chlorine substituting for oxygen in amorphous InGaZnO₄ generated with a cooling rate of 270 K/ps (charge +1, as a chloride ion, with Cl bonded to Ga at 2.28 Å, In at 2.50 Å, Zn at 2.52 Å, Zn at 2.58 Å) was studied in r²SCAN (remark: a learned potential made the glass), where its highest harmonic wavenumber of the defect with the host atoms frozen equals 348 cm⁻¹ and its net Bader charge of that chlorine atom equals -0.66 e.